First-principles data

TASK run on hydrogen interstitial (H_i) in the vicinity of the bixbyite In2O3(001)–amorphous Al2O3 interface, 1.2 Å from interface 1 in a-Al2O3, bonded to 1 O for q = +1 and to 2 In for q = -1 (remark: one site in one model; one charge is only metastable; its depth differs with its charge; the same calculation in HSE06 missed its lab check) finished: +1/-1 transition level above the VBM of bixbyite In2O3 = 3.19 eV
r2SCAN meta-GGA run on CdTe (F-43m) with Cl on 6.25% of the Te sites (9.0×10²⁰ cm⁻³), periodic array of neutral dopants, at the undoped r2SCAN+rVV10 lattice, no spin-orbit coupling (remark: not checked against measurements) finished: free-electron density normalized to the dopant density (n/N_dop) = 1
r2SCAN meta-GGA run on amorphous In-Ga-Zn oxide (In:Ga:Zn = 3:1:1), O atom (bonded to 2 In and 1 Ga; 3.90 Å from the defect) at an O vacancy (charge +2; the missing O was bonded to 2 In and 2 Zn; nearest metals Zn at 2.2 Å, In at 2.5 Å, Zn at 2.6 Å, In at 2.7 Å and Zn at 3.6 Å) (remark: such values missed their lab check; a learned potential made the glass) finished: nuclear quadrupole coupling constant C_Q of ¹⁷O = 6.05 MHz, electric field gradient asymmetry parameter = 0.26
optB88-vdW//rev-vdW-DF2 run on the reaction Zn(C2H5)2(g) + 1/2 [NiCl2]2(g) → Ni(s) + ZnCl2(g) + C2H4(g) + C2H6(g) (remark: this method missed its lab check, putting depositions too far uphill) finished: electronic contribution to the reaction energy = -2.30 eV, Gibbs free energy of reaction at 200 °C and 1 bar partial pressure of each gas = -3.06 eV, Gibbs free energy of reaction at 300 °C and 1 bar partial pressure of each gas = -3.21 eV, Gibbs free energy of reaction at 400 °C and 1 bar partial pressure of each gas = -3.36 eV